First-principles data

An O atom (bonded to 1 In, 1 Ga and 1 Zn; 2.95 Å from the defect) at an O vacancy holding two H (charge 0; as two H on metals; the missing O was bonded to 2 Ga and 1 Zn; nearest metals Ga at 1.9 Å, Zn at 2.1 Å, Ga at 2.2 Å, In at 3.4 Å and Ga at 3.7 Å) in low-density non-crystalline InGaZnO$_{4}$ (mass density 5.24 g/cm³) was studied in DFT (r2SCAN) (remark: such values missed their lab check; a learned potential made the glass), where its NQCC C_Q for ¹⁷O equals 5.50 MHz and its asymmetry parameter of the nuclear quadrupole interaction equals 0.30.